DFT results

1. Ca2YPd9 [#123]: r²SCAN (remark: metallic, and in good metals electrons carry most of the heat) ratio of bulk modulus to shear modulus 3.02, longitudinal sound velocity 4.31 km s⁻¹, speed of sound (transverse waves) 2.06 km s⁻¹, Debye sound velocity v_D 2.32 km s⁻¹, T_D 268 K, lower limit of lattice thermal conductivity 0.71 W/(m K)
2. V2Rh3Pt3 [#187]: r²SCAN mean Bader charge on vanadium atoms 1.36 e, mean Bader charge on rhodium atoms -0.30 e, mean Bader charge on platinum atoms -0.61 e